First-principles data

tetragonal Au4VSc (P4/mmm), silver-for-gold substitution (next to 5 Au, 4 Sc and 1 V), 1 out of 16 / DFT (PBEsol) / electronic density of states near the Fermi level (within about 0.4 eV): 0.557 states/eV per atom / near-E_F spin polarization: 40.62 % / net μ_spin per cell: 5.732 μB / maximum site-projected spin moment: 1.607 μB